Compound	Symmetry	System	Functional	Remark	Result
GeHgRb2Se4(1 0 0)	No. 82	thickness t = 15.5 Å	mBEEF	-	electron affinity 3.91 eV
AgCuLi4	No. 38	-	r2SCAN+SOC	doubtful: it includes the strain energy of another functional's geometry	Ag5Cu–Li5Cu mixing energy (Amm2 endmembers as reference) -88.86 meV per atom
NiPt8(0 0 1)	No. 139	thickness t = 3.9 Å	HSE06	-	magnetic moment 0.38 μB per atom
Pb3O4 (red lead)	No. 55	Fe_{Pb} defect (site 2 of 2), 1/12 substitution	HSE06	-	unit-cell parameter a 7.492 Å; cell length b 9.844 Å; cell parameter along the c axis 3.422 Å; ⟨d⟩ from the doped site to its 6 NNs 2.511 Å; volumetric strain based on volume per atom 3.227 %
NbWMo	I4mm	-	PBEsol	-	computed band gap 0.00 eV
NbMoSe2Te2	P-6m2	Bi substituting for Te, 1 in 8	r2SCAN+rVV10	doubtful: the cells may differ in a second way, such as a distortion that only some of them made, so their differences needn't come from the stated change	density of states N(E) averaged over approximately EF ± 0.4 eV 0.558 states/eV per atom
Co2InTi2(1 0 0)	No. 127	thickness t = 10.5 Å	r2SCAN	-	nearest-neighbor distance averaged over all atoms 2.482 Å; separation of the film's two opposite outermost atomic planes 8.918 Å; shortest interatomic distance d_min 2.352 Å
ordered BaPbTa1.5Nb0.5O6	No. 107	-	PBEsol	-	average volume per atom 13.4 Å^3/atom
PtTa5(1 1 0)	No. 12	thickness t = 12.7 Å	r2SCAN	-	density of states N(E) averaged over approximately EF ± 0.2 eV 0.705 states/eV per atom
ordered Ta2.5Nb0.5Rh	No. 115	Ta_{Rh}× defect, vs. pure elements, 32 atoms/cell	PBEsol	-	formation energy E_f 1.32 eV
HgGa2Se3Te	P1	neutral Se-on-Hg antisite, 35-atom cell, from the pure elements	r2SCAN+D3(BJ)-ATM	doubtful: it includes the strain energy of another functional's geometry	formation energy E_f 1.74 eV
CoGaLiTa(1 1 0)	No. 216	thickness t = 4.1 Å	r2SCAN	-	WF 3.27 eV
SrYAgSSe2	Cmcm	(110) surface, 3.9 Å film	HSE06	-	computed band gap 2.05 eV
Cd3Zn4O7	Cm	Cu substituting for Zn (site 3 of 4), 1 in 12	r2SCAN+rVV10	-	energy of substitution 2.45 eV
Ba2InO6W	No. 225	Cs_{Ba} defect, 1/8 substitution	SG4	doubtful: it includes the strain energy of another functional's geometry	energy of substitution 1.47 eV
Ag2Ba2Se5Th(0 1 0)	No. 12	thickness t = 6.5 Å	HISS	doubtful: it includes the strain energy of another functional's geometry	γ_surf 0.73 J m⁻²